Calculated properties

Na4Sr5Mn2Te9 in I4/mmm; r2SCAN meta-GGA; highest magnetic moment on any atom: 4.24 μB; magnetization: 0.00 T; energy by which FM order is favored over the best competing order: -168 meV per magnetic atom
FeNi in Pnma; DFT (PBE); highest magnetic moment on any atom: 2.65 μB; magnetization: 1.69 T; Fermi-level spin polarization magnitude: 64 %; energy by which FM order is favored over the best competing order: 58 meV per magnetic atom [lab value: Fe0.5Ni0.5 (alloy, Fm-3m): ordered moment = 2.6 μB (for Fe, neutron diffraction and magnetometry); FeNi (fcc, Fm-3m): saturation magnetisation = 1.6 T]
KTiBr3 in Pnma, #62; r2SCAN+rVV10; highest magnetic moment on any atom: 1.47 μB; magnetization: 0.00 T; energy by which FM order is favored over the best competing order: -136 meV per magnetic atom
I<sub>7</sub>NiP in P6<sub>3</sub>, #173; r2SCAN meta-GGA; highest magnetic moment on any atom: 1.43 μB; magnetization: 0.06 T; energy by which FM order is favored over the best competing order: 0.0 meV per magnetic atom
LiCrVTe3 in Cmc21; r2SCAN+rVV10; highest magnetic moment on any atom: 3.26 μB; magnetization: 0.00 T; Fermi-level spin polarization magnitude: 0.0 %; energy by which FM order is favored over the best competing order: -16 meV per magnetic atom
Li3Fe3SbO8 in C2/m; r2SCAN+U; highest magnetic moment on any atom: 4.01 μB; magnetization: 0.00 T; energy by which FM order is favored over the best competing order: -2 meV per magnetic atom
GdXeBr3 in I4132; r2SCAN+rVV10; highest magnetic moment on any atom: 6.97 μB; magnetization: 0.00 T; energy by which FM order is favored over the best competing order: -2 meV per magnetic atom
Co<sub>2</sub>Fe<sub>3</sub>Y in P6/mmm, #191; r2SCAN meta-GGA; highest magnetic moment on any atom: 2.83 μB; magnetization: 1.45 T; Fermi-level spin polarization magnitude: 51 %; energy by which FM order is favored over the best competing order: 167 meV per magnetic atom
ScCo2 in P63/mmc; DFT (PBE); highest magnetic moment on any atom: 1.14 μB; magnetization: 0.49 T; Fermi-level spin polarization magnitude: 44 %; energy by which FM order is favored over the best competing order: 7 meV per magnetic atom
TaMn6Ir6 in Cmmm; r2SCAN meta-GGA; highest magnetic moment on any atom: 3.80 μB; magnetization: 0.00 T; Fermi-level spin polarization magnitude: 0.0 %; energy by which FM order is favored over the best competing order: -388 meV per magnetic atom
Mn<sub>4</sub>O<sub>12</sub>Pt<sub>3</sub>Th in Im-3, #204; r2SCAN meta-GGA; highest magnetic moment on any atom: 3.24 μB; magnetization: 0.77 T; Fermi-level spin polarization magnitude: 100 %; energy by which FM order is favored over the best competing order: 42 meV per magnetic atom
Pb2VF6 in Fm-3m; r2SCAN meta-GGA (remark: the magnetic order is undecided); highest magnetic moment on any atom: 1.98 μB; magnetization: 0.00 T; energy by which FM order is favored over the best competing order: 0.0 meV per magnetic atom
FeO<sub>6</sub>Sr<sub>2</sub>V in Cmmm, #65; r2SCAN+U; highest magnetic moment on any atom: 3.84 μB; magnetization: 0.00 T; energy by which FM order is favored over the best competing order: -202 meV per magnetic atom
B<sub>4</sub>Co<sub>2</sub>LaNi<sub>2</sub> in P-4, #81; r2SCAN meta-GGA; highest magnetic moment on any atom: 0.88 μB; magnetization: 0.00 T; Fermi-level spin polarization magnitude: 0.0 %; energy by which FM order is favored over the best competing order: -6 meV per magnetic atom
F<sub>6</sub>MnPb in R-3, #148; r2SCAN+U (remark: the magnetic order is undecided); highest magnetic moment on any atom: 2.51 μB; magnetization: 0.30 T; energy by which FM order is favored over the best competing order: -0.3 meV per magnetic atom
Al<sub>3</sub>CoMn<sub>6</sub> in R-3m, #166; r2SCAN meta-GGA; highest magnetic moment on any atom: 3.59 μB; magnetization: 0.48 T; Fermi-level spin polarization magnitude: 30 %